Simulation summary

Cu2 Hg1 S2 Sn1 Te2 [Fmm2] by r2SCAN+rVV10 → number of electrons in occupied 3d states per Cu atom 9.8, centre of gravity of the occupied Cu 3d states with respect to the Fermi energy -2.26 eV, number of electrons in occupied 5d states per Hg atom 10, centre of gravity of the occupied Hg 5d states with respect to the Fermi energy -7.42 eV, number of electrons in occupied 5s states per Sn atom 1.4, centre of gravity of the occupied Sn 5s states with respect to the Fermi energy -8.62 eV
Cd3 Na4 O8 Pa1 [R-3m] by r2SCAN meta-GGA → PDOS(EF) of cadmium 4d orbitals per eV per atom of Cd 0.11, PDOS(EF) of protactinium 6d orbitals per eV per atom of Pa 0.039, PDOS(EF) of protactinium 5f orbitals per eV per atom of Pa 0.033, PDOS(EF) of oxygen 2p orbitals per eV per atom of O 0.40